Computed values

Ni3In2Se2 (R-3m) by r2SCAN -> interband imaginary permittivity ε″ at 0.5 eV 42, interband imaginary permittivity ε″ at 0.75 eV 23, interband imaginary permittivity ε″ at 1 eV 14, interband imaginary permittivity ε″ at 1.25 eV 11, interband imaginary permittivity ε″ at 1.5 eV 11, interband imaginary permittivity ε″ at 2 eV 14